First-principles data

We ran DFT (r2SCAN) on a zirconium-for-yttrium substitution in AlN4ScY2 (C2/m, no. 12) (1 in 8) and found that its lattice constant a is 10.70 Å, its lattice constant b is 3.241 Å, its lattice constant c is 5.674 Å, its mean distance from the doped site to its 6 nearest neighbours is 2.253 Å and its change in volume per atom is -1.137 %.

When AsGa6Sb5 (C2, no. 5) is calculated with DFT (r2SCAN), the lattice constant a is 6.062 Å, the lattice constant b is 18.15 Å and the lattice constant c is 6.055 Å.

We ran DFT (r2SCAN) on a hafnium-for-zirconium substitution in Ba3O9TaZr2 (P-3m1, no. 164) (1 in 4) and found that its lattice constant a is 5.887 Å, its lattice constant c is 7.211 Å, its mean distance from the doped site to its 6 nearest neighbours is 2.096 Å and its change in volume per atom is -0.339 %.

We ran DFT (r2SCAN) on a zinc-for-platinum substitution in PtTi3 (Pm-3n, no. 223) (1 in 8) and found that its lattice constant a is 5.026 Å, its mean distance from the doped site to its 12 nearest neighbours is 2.837 Å and its change in volume per atom is 0.221 %.